Simulation summary

## USiS (space group P4/nmm, No. 129), biaxial ε∥ = +0.8%, (001) plane
TM results
magnetic moment: 0.59 μB/atom

## niobium disulphide (NbS₂) (space group P6̄m2, No. 187), [112̄0]–[11̄00] shear strain: +1.5%
r2SCAN+D3(BJ) results
density of states within about 0.4 eV of the Fermi level: 0.685 states/eV per atom
energy relative to the unstrained cell: 0.768 meV/atom
shear stress: 0.885 GPa

## FePd₈Cu₂ (space group C2/m, No. 12)
EAM (force field) results
shear modulus (Hill average): 50.97 GPa
Young's modulus (Hill average): 140.0 GPa
Poisson's ratio (Hill average): 0.373
longitudinal speed of sound in a polycrystal: 4.760 km/s
transverse speed of sound in a polycrystal: 2.140 km/s
elastic Debye temperature: 297.9 K

## AuCuIn₂Se₂Te₂ (space group C2, No. 5)
PBEsol results
volume: 28.2 Å³/atom